Computed values

crystal & space group & theory & B$_0$ [GPa] \\
\hline
Cs$_2$AuI & R$\bar{3}$m & SevenNet-0 (machine-learned potential) & 8 \\